LAK on r²SCAN geometries predicts that an In atom (neighbours O at 2.04, 2.15, 2.16, 2.21 and 2.24 Å; nearest metal Zn at 3.15 Å; 2.49 Å from the defect) at an O vacancy (charge +2; the missing O was bonded to 3 In and 1 Zn; nearest metals Zn at 2.0 Å, In at 2.4 Å, In at 2.5 Å, In at 2.6 Å and In at 3.3 Å) in In-Zn-O in the amorphous phase (In:Zn at. ratio 2:1) (remark: such values missed their lab check, which had only other elements; a learned potential made the glass) has a ¹¹⁵In C_Q of -169 MHz and an EFG tensor asymmetry of 0.34.